Calculated properties

| compound | case | method | remark | result |
|---|---|---|---|---|
| adsorbed Al(acac)(CH3) on molybdenum (111) | acac: acetylacetonate | optB88-vdW//rev-vdW-DF2 | the same calculation in rev-vdW-DF2 missed its lab check | formation energy ΔEf with respect to solid aluminum and gaseous CH4, H2O and H2 0.72 eV |
| interstitial O in amorphous In-Zn oxide (In:Zn = 1:3) | at a site where it rests at charge 0 as a peroxide ion, with O bonded to Zn at 1.98 Å, In at 2.13 Å, and O bonded to Zn at 1.95 Å, Zn at 2.16 Å, Zn at 2.19 Å, Fermi level at the conduction band minimum, against ½O2 | DD-PBE0 | a learned potential made the glass; not checked against measurements, and a related check on crystals missed; a single hole may be bound too weakly; one site in one model | formation energy of the defect in the -1 charge state -0.01 eV |